First-principles data

We ran HSE06 on an O self-interstitial in Sm2O2(CN2) in #164 (remark: further charges may be stable; 4f levels left out) and found that its (0/2−) defect level above the top of the valence band is 2.10 eV and its (0/2−) defect level below the bottom of the conduction band is 2.95 eV.

When Mn at the Sn position in ZnSnSbAs in #9 is calculated with r²SCAN+rVV10 with HSE06 band edges (remark: further charges may be stable), the (−/2−) defect level above the top of the valence band is 0.36 eV and the (−/2−) defect level below the bottom of the conduction band is 0.15 eV.

When a Se vacancy in ordered Mg0.5Hg0.5Se in #156 (Wyckoff position 1a (0, 0, 0.63)) is calculated with r²SCAN+rVV10 with HSE06 band edges, the (2+/0) defect level above the top of the valence band is 0.60 eV and the (2+/0) defect level below the bottom of the conduction band is 0.54 eV.

We ran HSE06 on F at the Te position in Cu2HfTe2S in #12 (4i site at (0.07, 0, 0.79)) and found that its (+/0) defect level above the top of the valence band is 0.38 eV and its (+/0) defect level below the bottom of the conduction band is 0.03 eV.